orthorhombic C2H6O2S in Cmcm by r2SCAN+rVV10 → hole mass (along c) 1.2 m_e, hole mass (along b) 5.3 m_e, hole mass (along a) 8.4 m_e
orthorhombic InGeBr3 in Cmcm by r2SCAN+rVV10 → hole mass (along c) 0.47 m_e, hole mass (along a) 0.62 m_e, hole mass (along b) 1.1 m_e
K3Na2GaBr6 in C2/m by r2SCAN+rVV10 → hole mass (along b) 3.6 m_e, hole mass (at 5° from c) 4.7 m_e, hole mass (at 5° from the normal to the bc plane) 27 m_e
tetragonal potassium sodium niobium selenide K2NaNbSe4 in I-42m by r2SCAN+rVV10 → hole mass (in the ab plane) 0.79 m_e, hole mass (along c) 1.8 m_e
monoclinic calcium chromium oxide CaCr2O7 in P21 by r2SCAN meta-GGA → hole mass (at 2° from a) 13 m_e, hole mass (along b) 16 m_e
CsK2AsF6 in P21/c by r2SCAN meta-GGA → hole mass (along b) 4.6 m_e, hole mass (at 5° from a) 7.5 m_e, hole mass (at 5° from the normal to the ab plane) 30 m_e
orthorhombic rubidium lithium cobalt oxide Rb2LiCoO4 in Fddd by r2SCAN+U → hole mass (along b) 3.7 m_e, hole mass (along a) 16 m_e
monoclinic Sr3(AsO4)2 in P21/c by r2SCAN meta-GGA → hole mass (at 5° from the normal to the ab plane) 23 m_e, hole mass (along b) 24 m_e, hole mass (at 5° from a) 42 m_e
orthorhombic Rb2CrI2Cl2 in Cmce by r2SCAN+U+rVV10 → hole mass (along b) 1.2 m_e, hole mass (along c) 1.2 m_e, hole mass (along a) 5.8 m_e
monoclinic barium zirconium tungsten nitride BaZrWN4 in P21/m by r2SCAN meta-GGA → hole mass (along b) 0.61 m_e, hole mass (at 20° from a) 6.1 m_e, hole mass (at 20° from the normal to the ab plane) 31 m_e
monoclinic rubidium potassium indium oxide Rb4K2In2O5 in C2/m by r2SCAN meta-GGA → hole mass (along c) 0.71 m_e, hole mass (along b) 23 m_e, hole mass (normal to the bc plane) 24 m_e
monoclinic NbOICl2 in C2 by r2SCAN+rVV10 → hole mass (along b) 1.1 m_e, hole mass (at 17° from the normal to the bc plane) 5.0 m_e, hole mass (at 17° from c) 48 m_e
orthorhombic C10H8N2S2 in C2221 by r2SCAN+rVV10 → hole mass (along a) 6.8 m_e, hole mass (along b) 7.1 m_e, hole mass (along c) 28 m_e
orthorhombic potassium tin telluride K2SnTe3 in Cmce by r2SCAN+rVV10 → hole mass (along b) 1.0 m_e, hole mass (along c) 1.1 m_e, hole mass (along a) 11 m_e
GeTe in Cmcm by r2SCAN+rVV10 → hole mass (along c) 0.045 m_e, hole mass (along a) 0.058 m_e, hole mass (along b) 1.8 m_e [experiment: GeTe (R3m): hole mass 0.3 m_e (2e+20 carriers per cm³, density-of-states)]
orthorhombic rubidium lithium aluminum antimonide Rb2LiAlSb2 in Ibam by r2SCAN+rVV10 → hole mass (along a) 0.85 m_e, hole mass (along c) 0.91 m_e, hole mass (along b) 7.7 m_e
orthorhombic C7H10ClN in Pca21 by r2SCAN+rVV10 → hole mass (along b) 2.2 m_e, hole mass (along c) 4.2 m_e
trigonal indium tin sulfide InSnS3 in P-31m by r2SCAN+rVV10 → hole mass (in the ab plane) 3.1 m_e, hole mass (along c) 0.73 m_e
BaMgZnO3 in Cmcm by r2SCAN meta-GGA → hole mass (along c) 0.56 m_e, hole mass (along a) 2.9 m_e
rhombohedral thallium cerium sulfide Tl4Ce3S8 in R-3m by r2SCAN+rVV10 → hole mass (in the ab plane) 1.1 m_e, hole mass (along c) 3.1 m_e
triclinic Y2(SeO3)3 in P-1 by r2SCAN meta-GGA → hole mass (at 19° from the normal to the ac plane) 2.1 m_e, hole mass (at 16° from a) 5.7 m_e, hole mass (at 12° from the normal to the ab plane) 9.5 m_e
monoclinic Pu(SO4)(TeO3) in P21/c by r2SCAN+rVV10 → hole mass (at 7° from c) 5.3 m_e, hole mass (along b) 15 m_e, hole mass (at 7° from the normal to the bc plane) 24 m_e
scheelite LaNbO4 by r2SCAN meta-GGA → hole mass (in the ab plane) 2.6 m_e, hole mass (along c) 7.4 m_e
monoclinic Pa2N3H in C2/m by r2SCAN meta-GGA → hole mass (along b) 0.66 m_e, hole mass (at 9° from [10−1]) 1.6 m_e, hole mass (at 26° from [101]) 1.9 m_e